Calculated properties

Compound & System & Theory & Remark & Ga 1s binding energy shift in the initial-state approximation, relative to the Ga mean in the pristine film [eV] & Initial-state ΔBE(Ga 1s) vs. the same atom without the defect [eV] \\
\hline
InGaZnO₄ in the amorphous state & Ga atom (bonded to 4 O; 3.85 Å from the defect) at an O vacancy (charge 0; the missing O was bonded to 3 In and 1 Zn; nearest metals In at 1.5 Å, In at 2.0 Å, In at 2.4 Å, Zn at 2.5 Å and Zn at 3.1 Å) & r2SCAN meta-GGA & not checked against measurements; a learned potential made the glass; with the core hole its sign may differ & 0.18 & 0.10 \\